| formula | symmetry | theory | remark | formation energy [eV/atom] |
|---|---|---|---|---|
| cubic GaRh3 | Fm-3m, #225 | DFT-r2SCAN | - | -0.20 |
| tetragonal Zn2Pt3Hf | P4/mmm, #123 | PET-MAD-S 1.6 (machine-learned potential) | doubtful: it relaxed to a cell whose proportions differ from the given one's by over 8% | -0.80 |
| orthorhombic NiPtFe2Si4 | Amm2, #38 | DFT-r2SCAN | - | -0.29 |
| rhombohedral SbS2H | R3m, #160 | DFT-r2SCAN | doubtful: it includes the strain energy of another functional's geometry | 0.49 |
| monoclinic Hg3Cd3SSe5 | Cm, #8 | BLYP+D3 | doubtful: it includes the strain energy of another functional's geometry | -0.50 |
| monoclinic Zn4PbS3Se2 | C2/m, #12 | DFT-PBEsol | - | -0.48 |
| rhombohedral Ir2PtGe4 | R-3m, #166 | DFT-PBEsol | - | -0.31 |
| tetragonal GaBiAg2S4 | I-42m, #121 | DFT-r2SCAN | - | -0.40 |
| trigonal In2AgAu3 | P3m1, #156 | DFT (LDA) | doubtful: it includes the strain energy of another functional's geometry | -0.03 |
| monoclinic HgSn2Pb3Te6 | C2/m, #12 | vdW-DF2 | - | -0.30 |
| tetragonal AlNa2H5 | P4/mmm, #123 | SevenNet-l3i5 (machine-learned potential) | - | -0.13 |
| BaSi7P10 | P1 | DFT-HSE06 | - | -0.35 |